First-principles data

## amorphous SnO2-In2O3 (molar ratio 71.8:28.2)
r²SCAN with HSE06's shift results
remark: a learned potential made the glass
index of refraction at 633 nm: 2.094

## amorphous Fe56Nb20B13Ga11
r2SCAN results
remark: a learned potential made the glass
mass density ρ_m: 7.766 g/cm³
CN_avg: 12.2
mean bond length ⟨d⟩: 2.620 Å
formation energy: 0.00757 eV atom⁻¹

## amorphous Ge50Se37Si13
r2SCAN results
remark: a learned potential made the glass
DC dielectric constant: 16.1

## amorphous SiO2-ZrO2 (molar ratio 92:8)
r²SCAN with HSE06's shift results
remark: a learned potential made the glass
theoretical optical gap E_opt from Tauc extrapolation: 6.62 eV
index of refraction at 633 nm: 1.518

## amorphous In2O3-SnO2-ZnO (molar ratio 41.8:29.8:28.4)
r²SCAN with HSE06's shift results
remark: a learned potential made the glass
index of refraction at 633 nm: 2.136

## amorphous ZnO–In2O3–Ga2O3–SnO2 (65.4 mol% ZnO, 13.6 mol% In2O3, 9.9 mol% Ga2O3, 11.1 mol% SnO2)
r²SCAN+rVV10 results
remark: a learned potential made the glass
mass density ρ_m: 5.979 g/cm³
Young modulus: 104 GPa
mean cation coordination number: 4.75
mean bond length ⟨d⟩: 2.026 Å
formation energy: -1.70 eV atom⁻¹

## amorphous Hf45Y31La24 oxide
r2SCAN results
remark: a learned potential made the glass
DC dielectric constant: 21.4

## amorphous Al2O3–La2O3–Ta2O5–SiO2 (47.6 mol% Al2O3, 21.9 mol% La2O3, 21 mol% Ta2O5, 9.5 mol% SiO2)
a learned potential results
ρ_mass: 5.162 g/cm³
atomic density: 74.46 atoms/nm³
mean cation coordination number: 5.386